Formula  Symmetry  Functional  Result
monoclinic MgAu₂F₈  C2/m  r2SCAN+rVV10  distance to the convex hull 21 meV atom⁻¹; cohesive energy (E_coh) 3.41 eV atom⁻¹; density ρ 6.42 g/cm3; energy of formation including the spin-orbit interaction -1.931 eV atom⁻¹
trirutile Cr₂TeO₆  -  r2SCAN+U  energy offset ΔE to the next same-spin valence band 0.00 eV
trigonal Ba₂CaSe₃  P-3m1  r2SCAN+rVV10  bandgap pressure coefficient αP -45.1 meV/GPa; calculated change in band gap per unit volumetric strain 1.99 eV; calculated hydrostatic deformation potential of the lowest direct gap (dE/d ln V) 1.95 eV; B 44.1 GPa
cubic Eu₂CdTl  Fm-3m  r²SCAN  position of the reflectivity dip 670 nm; reflectivity at the dip wavelength 52 %